First-principles data

| crystal | symmetry | system | functional | remark | result |
|---|---|---|---|---|---|
| Nb₄CN₃ | Cm | neutral missing niobium atom (next to 1 C and 5 N), 24-atom cell | DFT (LDA) | - | electronic density of states near the Fermi level (within about 0.4 eV) 0.370 states/eV per atom |
| cubic LuCu₅ | - | platinum atom occupying a copper lattice site (6-fold site), 1 in 20 | DFT-PBE | - | electronic density of states near the Fermi level (within about 0.4 eV) 0.467 states/eV per atom |
| NbNiSi | F4̄3m | platinum atom occupying a nickel lattice site, 1 in 8 | DFT-PBEsol | - | electronic density of states near the Fermi level (within about 0.4 eV) 0.691 states/eV per atom |
| La₃Au₄Sn₄ | Immm | - | DFT-PBEsol | - | electronic density of states near the Fermi level (within about 0.4 eV) 0.320 states/eV per atom |
| TiNbRu₄Al₂ | R3̄m | molybdenum atom occupying a niobium lattice site, 1 in 4 | PW91 | doubtful | electronic density of states near the Fermi level (within about 0.4 eV) 0.386 states/eV per atom |
| TiCoNiSi3 | R3m | under -1% of biaxial strain in the (0001) plane (on the ordered crystal's own axes) | DFT-PBE | doubtful | electronic density of states near the Fermi level (within about 0.4 eV) 0.406 states/eV per atom |
| SrCd₂Sb₂ | C2/m | - | DFT-PBEsol | - | electronic density of states near the Fermi level (within about 0.4 eV) 0.047 states/eV per atom |
| Ge₅Si₂C₅ | Pm | neutral antisite carbon on the silicon sublattice (3-fold site), 24-atom cell | DFT-PBEsol | - | electronic density of states near the Fermi level (within about 0.4 eV) 0.137 states/eV per atom |
| MoSi3C4 | P-43m | - | DFT-PBEsol | not the ground state; doubtful | electronic density of states near the Fermi level (within about 0.4 eV) 0.452 states/eV per atom; largest local magnetic moment (spin contribution) 0.463 μ_B |
| BaAl₂P₂ | P6₃/mmc | - | DFT-r2SCAN | - | electronic density of states near the Fermi level (within about 0.4 eV) 0.070 states/eV per atom |
| YTi₂AlN₄ | P4̄2m | - | DFT-PBE | - | electronic density of states near the Fermi level (within about 0.4 eV) 0.494 states/eV per atom |
| Hf₃Zr₂N₅ | Immm | neutral antisite zirconium on the hafnium sublattice (site 2 of 2), 30-atom cell | DFT-PBEsol | - | electronic density of states near the Fermi level (within about 0.4 eV) 0.304 states/eV per atom |
| TaNb₂V₃N₆ | Amm2 | - | r2SCAN+rVV10 | - | electronic density of states near the Fermi level (within about 0.4 eV) 0.257 states/eV per atom |
| Zr3O | P6322 | S substituting for O, 1 in 6 | DFT-PBEsol | - | electronic density of states near the Fermi level (within about 0.4 eV) 0.693 states/eV per atom |
| Hf₂ZrNb₂S₁₀ | Cm | - | PBE+D3(BJ) | - | electronic density of states near the Fermi level (within about 0.4 eV) 0.300 states/eV per atom |
| pyrite-type OsSe₂ | - | bismuth atom occupying a selenium lattice site, 1 in 16 | PW91 | doubtful | electronic density of states near the Fermi level (within about 0.4 eV) 0.260 states/eV per atom |
| jacutingaite (Pt₂HgSe₃) | - | antimony atom occupying a mercury lattice site, 16.7% Sb | DFT-PBE | - | electronic density of states near the Fermi level (within about 0.4 eV) 0.208 states/eV per atom |
| CrB-type CaSi | - | gallium atom occupying a silicon lattice site, 1 in 16 | DFT-PBEsol | - | electronic density of states near the Fermi level (within about 0.4 eV) 0.415 states/eV per atom |
| Au₅Bi | R32 | - | DFT (LDA) | - | electronic density of states near the Fermi level (within about 0.4 eV) 0.310 states/eV per atom |
| fcc Li | - | - | DFT-r2SCAN | - | electronic density of states near the Fermi level (within about 0.4 eV) 0.439 states/eV per atom |
| FePtPd₂Ni₄ | P4mm | - | DFT-PBEsol | - | electronic density of states near the Fermi level (within about 0.4 eV) 1.205 states/eV per atom; spin polarisation near the Fermi level -41.82 %; largest local magnetic moment (spin contribution) 2.937 μ_B |
| B2 NiAl | Pm3̄m | neutral antisite aluminum on the nickel sublattice, 32-atom cell | DFT-PBEsol | - | electronic density of states near the Fermi level (within about 0.4 eV) 0.365 states/eV per atom |
| CsRbSb₂O₆ | Fm3̄m | barium atom occupying a rubidium lattice site, 1 in 4 | DFT-PBEsol | - | electronic density of states near the Fermi level (within about 0.4 eV) 0.061 states/eV per atom |
| WC-type TaC | - | - | LDA (VWN) | - | electronic density of states near the Fermi level (within about 0.4 eV) 0.748 states/eV per atom |